Calculations on TaNi6In in P4/mmm, tetragonal with LDA yield an energy of formation of -0.3 eV/atom. With HSE06, we obtain for MgCu2SnTe4 in I-4, tetragonal (remark: doubtful: it includes the strain energy of another functional's geometry) an energy of formation of -0.4 eV/atom. Calculations on Ti4WZn3 in P4/mmm with LDA (remark: doubtful: it includes the strain energy of another functional's geometry) yield an energy of formation of -0.2 eV/atom. With PBEsol, we obtain for Ga5PBi2Sb2 in R3m, rhombohedral an energy of formation of 0.0 eV/atom.